| Compound | Case | Theory | Remark | Result |
|---|---|---|---|---|
| aqueous oxidation of the Si-As bond of SiH2(OH)-AsH2 (a cluster model of arsenic-doped silicon) by H2O2 with HF | 3 further explicit waters, etchant at 1 mol/L, its parts already together, an alternative to the lowest path found, multistep oxidation | ωB97M-V/SMD//B3LYP-D4 | this method missed its lab check | Gibbs free energy barrier at 25 °C (largest rise from the reactants or any preceding minimum) 88.3 kJ mol⁻¹ |
| Si-N bond breaking by H2O in the water-solvated SiF3-N(CH3)SiH3 cluster model of SiCN | 3 further explicit waters, in pure water, an alternative to the lowest path found, associative path | LC-ωPBE-D3(BJ)/SMD//B3LYP-D4 | this method missed its lab check; rough, as a constrained structure stands in for a saddle; the vibrations don't confirm a saddle; a structure keeps a stray imaginary mode; ωB97M-V's Si-N barriers are far below those from measured etch rates | Gibbs free energy barrier at 25 °C (largest rise from the reactants or any preceding minimum) 41.1 kJ mol⁻¹ |
| Si–N bond scission by N(CH3)4⁺/OH⁻ in water for the Si(NHSiH3)(NH2)2-NHSiH3 cluster model of silicon nitride | 3 further explicit waters, etchant at 1 mol/L, its parts already together, associative path | ωB97M-V/SMD//B3LYP-D4 | this method missed its lab check; ωB97M-V's Si-N barriers are far below those from measured etch rates | Gibbs free energy barrier at 25 °C (largest rise from the reactants or any preceding minimum) 54.1 kJ mol⁻¹; log10 of the Eyring rate constant per bond (s⁻¹) at 25 °C and 1 M preassociated etchant 3.3 |
| low-k OSG hydrolysis in water with H3PO4 assisting (cluster Si(CH3)(OH)2-OH, Si-O bond broken) | 3 further explicit waters, etchant at 1 mol/L, an alternative to the lowest path found, direct path with no adduct | ωB97M-V/C-PCM//B3LYP-D4 | this method missed its lab check | Gibbs free energy barrier at 25 °C (largest rise from the reactants or any preceding minimum) 90.3 kJ mol⁻¹ |